DFT results

- WMo3S8 (space group Pmm2), neutral S-on-Mo antisite (site 3 of 3), 24-atom cell: HSE06@PBE calculated HOMO-LUMO gap 0.564 eV
- SnGe7Si4 (space group P3m1), P substituting for Si (next to 1 Si and 3 Sn), 25% P: LDA calculated HOMO-LUMO gap 0.000 eV
- Sb3GaSe4Te2, Se-site Br (site 1 of 4) in a sheet, 1 of 8 replaced: PBE calculated HOMO-LUMO gap 0.000 eV
- trigonal ordered Si0.5Sn0.5 (space group P3m1), neutral Si vacancy (site 2 of 3), 24-atom simulation cell: PBEsol calculated HOMO-LUMO gap 0.000 eV